DFT results

a-HfO2 (6.7 OH/nm²) bearing O-Co(C5H5)* formed by O-H* + Cp2Co → O-Co(C5H5)* + CpH, H2 adsorbed, 1.19 nm² of surface per supercell by transition-state theory on rev-vdW-DF2//r²SCAN+rVV10 (remark: not checked against measurements; one patch of a glass that a learned potential made; the precursor's own reaction is doubtful; the reference surface relaxed to a lower form) => log10 of the molecular desorption rate constant in s⁻¹ at 150 °C 12.8, log10 of the molecular desorption rate constant in s⁻¹ at 250 °C 12.7, log10 of the molecular desorption rate constant in s⁻¹ at 350 °C 12.7, log10 of the molecular desorption rate constant in s⁻¹ at 450 °C 12.6
amorphous SiO2 surface with an OH density of 4.1 nm⁻², bis(cyclopentadienyl)nickel adsorbed on a full inhibitor layer of (dimethylamino)trimethylsilane (bound by SiMe3(NMe2) + H* → SiC3H9* + C2H7N; 2.8 per nm²), less one molecule per cell,, 1.45 nm² of surface per supercell by HSE06-D3(BJ)//r²SCAN+rVV10 (remark: not checked against measurements; one patch of a glass that a learned potential made; the slab has a lower form) => molecular E_ads, negative for exothermic adsorption -0.76 eV
clean TiN(100), reaction [C4H9S]* + GaMe3 → Me* + [C4H9S]GaMe2 (GaMe3 = trimethylgallium) at a full inhibitor layer of butanethiol (bound by BuSH → C4H9S* + ½ H2; 5.6 per nm²), less one molecule per cell,, 1.78 nm² supercell, gas pressure 10 Pa by transition-state theory on r²SCAN+rVV10 (remark: not checked against measurements; from a constrained structure, not a true saddle; in the adsorbed product the ligand only bridges to the surface; the products lie above the transition state; the reference layer relaxed to a lower form; the top may be a constrained point on the way into the layer; with estimated vibrations) => log10(k_−1/s⁻¹) for the reverse step at 250 °C 8.9
tungsten (110) surface with an ordered (2×1) oxygen adlayer in three-fold hollows at half-monolayer coverage, reaction [C4H9S]* + HfCl4 → Cl* + [C4H9S]HfCl3* at a full inhibitor layer of butanethiol (bound by BuSH → C4H9S* + ½ H2; 5.3 per nm²), less one molecule per cell,, 1.70 nm² supercell, gas pressure 10 Pa by transition-state theory on rev-vdW-DF2//r²SCAN+rVV10 (remark: not checked against measurements; from a constrained structure, not a true saddle; the product can fall back, so it assumes a further step that takes 1 s; the reference layer relaxed to a lower form; the top may be a constrained point on the way into the layer; with estimated vibrations) => log10 of the site-normalized net reaction rate in s⁻¹ at 150 °C, with competing channels neglected -11.9, log10 of the site-normalized net reaction rate in s⁻¹ at 250 °C, with competing channels neglected -9.7, log10 of the site-normalized net reaction rate in s⁻¹ at 350 °C, with competing channels neglected -9.3